Simulation summary

Formula, System, Theory, Remark, Result
"amorphous mixed oxide of indium, gallium and zinc in the atomic proportions 2:3:1", "In atom (with a share of the trapped electrons; neighbours O at 2.19, 2.19, 2.32 and 2.42 Å; nearest metal Ga at 2.59 Å; 1.88 Å from the defect) at an O vacancy (charge 0; the missing O was bonded to 2 In, 1 Ga and 1 Zn; nearest metals In at 1.9 Å, Ga at 2.2 Å, Zn at 2.4 Å, In at 2.8 Å and Ga at 3.5 Å)", r²SCAN, "such values missed their lab check, which had only other elements; a learned potential made the glass; the sign means little, as η is near 1", quadrupole coupling C_Q of ¹¹⁵In -226 MHz; field-gradient asymmetry η 0.97
Co(CO)₃(NO) adsorbed on CoSi₂(110) exposing both Co and Si atoms, -, RPBE//rev-vdW-DF2, the same calculation in rev-vdW-DF2 missed its lab check on binding energies; a bond is so stretched that an adsorbate may be little more than its pieces; a ligand is bound by another atom than usual, harmonic free energy of adsorption at 10 Pa (200 °C) 0.57 eV; harmonic free energy of adsorption at 10 Pa (300 °C) 0.88 eV; harmonic free energy of adsorption at 10 Pa (400 °C) 1.18 eV
"F-modified hydroxylated m-HfO₂(1̄11) (2.3 terminal + 2.3 bridging OH/nm², 3.1 OH/nm² replaced by F)", "recoil ejection of HfF from the surface, HfF with its shared ligands kicked outward normal to the surface, its Hf bonded to 6 surface O atoms and its F atoms making 1 bonds to surface Hf, Hf 2.66 Å under the uppermost atom, 1.31 nm², 0 K", PBEsol on r2SCAN geometries, not checked against measurements, frozen-atom removal energy (to take neutral HfF far away with every atom frozen) 20.75 eV
alpha-quartz GeO₂, "complex formed by Si incorporated on the Ge sublattice and Al incorporated on the Ge sublattice, charge -1, C1 symmetry, local vibrational mode: the 10th highest of 11, in a phonon gap", r²SCAN, "its lab check passed, but had no case like this", isotope shift of the harmonic wavenumber (³⁰Si in place of ²⁸Si at the defect's Si) -1.7 cm-1